| Crystal | Symmetry | Theory | Room-temperature resistivity [μΩ-cm] | observed |
|---|---|---|---|---|
| Ca3 Li1 N1 | Pm3̄m | r²SCAN | 16.8 | - |
| B2 Li7 | P6̄m2 | GGA-PBEsol | 14.2 | - |
| ZrZnAl2 | P4/mmm | r²SCAN | 6.5 | - |
| V2ZnC | P63/mmc | r²SCAN | 57.4 | - |
| C1 Hf1 N1 Ta1 | P4/mmm | GGA-PBEsol | 15.2 | - |
| In1 Pd5 Si1 | P4/mmm | r²SCAN | 7.7 | - |
| Mo2 Re1 Ta5 | P4/mmm | GGA-PBEsol | 6.4 | - |
| Nb2MoOs | Fm-3m | GGA-PBEsol | 10.1 | - |
| Ba1 Si1 Zn1 | P6₃/mmc | GGA-PBEsol | 67.8 | - |
| C1 Ru3 Zr1 | Pm3̄m | r²SCAN | 11.5 | - |
| Ca4 H12 Rh3 | Im3̄m | r²SCAN | 3.8 | - |
| LaNiCuGe2 | I-4m2 | GGA-PBEsol | 16.3 | - |
| Lu2 Ni2 Sn1 | Immm | r²SCAN | 27.9 | - |
| Be2 Co1 Ni1 | Fm3̄m | r²SCAN | 3.4 | - |
| TcRh2 | R-3m | GGA-PBEsol | 10.9 | - |
| Mo1 Si1 Tc2 | Fm3̄m | r²SCAN | 28.2 | - |
| Li3 Pd2 Pt1 | P6̄2m | r²SCAN | 4.1 | - |
| Ag7 Mg1 | I4/mmm | GGA-PBEsol | 2.9 | - |
| BaPdAs | P-6m2 | r²SCAN | 31.7 | - |
| ThAuSi | P-6m2 | GGA-PBEsol | 91.7 | - |
| N4 Na1 Ti3 | R3̄m | GGA-PBEsol | 209.3 | - |
| rock-salt ZrC | Fm3̄m | GGA-PBEsol | 16.1 | resistivity = 42 μΩ cm (298 K) |
| Rh1 Sn1 Th1 | P6̄2m | r²SCAN | 45.8 | - |
| I1 La3 P2 | Immm | r²SCAN | 26.7 | - |
| LuAu2In | Fm-3m | GGA-PBEsol | 16.7 | - |
| Zr3TiSb2 | P-4m2 | r²SCAN | 31.4 | - |
| LiPt2 | Fd-3m | GGA-PBEsol | 14.9 | - |
| Hf3 P4 Sr1 | R3̄m | GGA-PBEsol | 41.3 | - |
| tetradymite-type Hf₂PTe₂ | - | GGA-PBEsol | 34.7 | - |
| Al1 Ir1 Li1 Mg1 | P4/nmm | r²SCAN | 7.5 | - |
| ZrAl3-type Pd3In | I4/mmm | r²SCAN | 8.6 | - |
| Al1 C1 Y1 | Cmcm | r²SCAN | 22.5 | - |